When C on O's site in delafossite AgRhO2 in R-3m is calculated with r2SCAN with HSE06 band edges (remark: further charges may be stable), the transition level above valence band (0/-1) is 1.52 eV and the transition level below conduction band (0/-1) is 0.59 eV. When Fe on Er's site in CsErCdTe3 in Cmcm is calculated with r2SCAN+rVV10 with HSE06 band edges, the unpaired electrons outside 4f shells (charge -1) is 4 and the unpaired electrons outside 4f shells (charge -2) is 3. We ran r2SCAN on a (100)-oriented surface of C15b HfNi₅ (outermost layer half a layer of Ni, subsurface 2 Ni) and found that its surface energy is 2.41 J/m². We ran r2SCAN with HSE06 band edges on a gold vacancy (V_Au) in AuCuGa₂O₄ in P-6m2 (under the most favorable growth conditions for the defect) and found that its formation energy with Fermi level in mid gap is -0.01 eV. When a (110)-oriented surface of O₄VW in Cmmm (outermost layer O, subsurface W and, on the other side, outermost layer O, subsurface V) is calculated with r2SCAN, the mean surface energy is 1.32 J/m² and the mean tensile surface stress averaged over directions is -0.6 N/m. When a randomly mixed alloy of Ni₀.₂₅Mn₀.₇₅MoO₄ in P2/c is calculated with r2SCAN+U, the mean sizes of spin moments in atomic spheres (Mn) is 4.09 μB and the mean sizes of spin moments in atomic spheres (Ni) is 1.70 μB. We ran HSE06 on RhAt3 in C2/m and found that its theoretical layer band gap is 1.74 eV. When a germanium vacancy (V_Ge) in GeInLaS₄ in P2₁ is calculated with r2SCAN+rVV10 with HSE06 band edges, the unpaired electrons (charge +4) is 0.00, the unpaired electrons (charge 0) is 0.00, the unpaired electrons (charge -1) is 1 and the unpaired electrons (charge -2) is 0.00. When a (101)-oriented surface of AgFSSr in P4/nmm (outermost layer S, subsurface AgF, from the bulk band edges) is calculated with r2SCAN, the electron affinity is 3.69 eV. When a fluorine vacancy (V_F) in BaF₁₀Ti₂ in C2/c (8f site at (0.08, 0.36, 0.55)) is calculated with DD-RSH-CAM (remark: further charges may be stable), the transition level above valence band (+1/0) is 6.85 eV and the transition level below conduction band (+1/0) is 2.98 eV. We ran r2SCAN on a (011)-oriented surface of BiLa₃O₇ in Cmcm (outermost layer 2 O, subsurface O and 2 O) and found that its filled surface states above valence top is 1.05 eV and its tensile surface stress averaged over directions is 0.6 N/m. When a sulfur-for-arsenic substitution (S_As) in As₁₄Ba₃ in P2₁/c (Wyckoff position 4e at (0.39, 0.56, 0.82)) is calculated with r2SCAN+rVV10 with HSE06 band edges, the transition level above valence band (+1/0) is 0.93 eV, the transition level below conduction band (+1/0) is 0.83 eV, the transition level above valence band (0/-1) is 1.34 eV and the transition level below conduction band (0/-1) is 0.41 eV.